1. triclinic Cr₂FeCuO₇ (P1, triclinic): r²SCAN+U me* (DOS) 2.0 m₀, effective density of states at the conduction band edge at room temperature 7.2e+19 cm^-3, separation between the lowest conduction band and the next one of the same spin 0.38 eV, energy distance to the bottom of the conduction band of opposite spin 1.26 eV, mh* 2.4 m₀, density-of-states mass md* for holes 1.7 m₀
2. orthorhombic CuGdCaS₃ (Cmcm, orthorhombic): DFT (r2SCAN) me* (DOS) 1.2 m₀, effective density of states at the conduction band edge at room temperature 3.3e+19 cm^-3, separation between the lowest conduction band and the next one of the same spin 0.44 eV, mh* 1.4 m₀, density-of-states mass md* for holes 1.8 m₀, hole effective density of states (Nv) at room temperature 6.2e+19 cm^-3